Calculated properties

Cu2SeBr (space group I-42d), (101) surface / r2SCAN+rVV10 / γ_surf 0.4 J m-2